Simulation summary

H-terminated Si(110) except at the reaction site, reaction SiH2CH3* → SiH* + CH4(g) (elimination from an adsorbed fragment; the group's CH3 leaves with one of its own H atoms) at two bonded surface atoms (Ge-SiH2CH3 and Ge-H), 1.25 nm² cell by transition-state theory on ωB97M-V//r2SCAN+rVV10 with a CCSD(T) cluster correction (remark: not checked against measurements) → log10 of the rate constant of crossing the barrier in s⁻¹ (from the start of the path, 400 °C) -8.1, log10 of the rate constant of crossing the barrier in s⁻¹ (from the start of the path, 600 °C) -3.1, log10 of the rate constant of crossing the barrier in s⁻¹ (from the start of the path, 800 °C) 0.0, log10 of the rate constant of crossing the barrier in s⁻¹ (from the start of the path, 1000 °C) 2.2
H-terminated Si(110) except at the reaction site, reaction SnH3* → SnH* + H2(g) (elimination from an adsorbed fragment; the group's H leaves with one of its own H atoms) at two bonded surface atoms (Si-SnH3 and Si-H), 1.25 nm² cell by transition-state theory on ωB97M-V//r2SCAN+rVV10 (remark: not checked against measurements; a higher saddle may lie on the way; the surface rearranged as it relaxed) → log10 of the rate constant of crossing the barrier in s⁻¹ (400 °C) 1.9, log10 of the rate constant of crossing the barrier in s⁻¹ (600 °C) 4.5, log10 of the rate constant of crossing the barrier in s⁻¹ (800 °C) 6.2, log10 of the rate constant of crossing the barrier in s⁻¹ (1000 °C) 7.3
α-cristobalite SiO2(101) surface with a single-silanol density of 4.9 nm⁻², reaction O-H* + SiPh(OMe)3 → O-SiPh(OMe)2* + MeOH (first ligand exchange), 1.63 nm² cell by transition-state theory on r2SCAN+rVV10 (remark: this method missed its lab check on barriers; a higher saddle may lie on the way) → log10 of the rate constant of crossing the barrier in s⁻¹ (from the adsorbed state, 100 °C) -1.4, log10 of the rate constant of crossing the barrier in s⁻¹ (from the adsorbed state, 200 °C) 1.3, log10 of the rate constant of crossing the barrier in s⁻¹ (from the adsorbed state, 300 °C) 3.1, log10 of the rate constant of crossing the barrier in s⁻¹ (from the adsorbed state, 400 °C) 4.4